[r2SCAN+U] pyrochlore Tl2Mn2O7: average net Bader charge per Tl atom = 1.70 e, average net Bader charge per Mn atom = 2.04 e, average net Bader charge per O atom = -1.07 e
[DFT (r2SCAN)] Sc3Hf4NbN8 in R-3m: average net Bader charge per Sc atom = 1.77 e, average net Bader charge per Hf atom = 2.16 e, average net Bader charge per Nb atom = 1.66 e, average net Bader charge per N atom = -1.95 e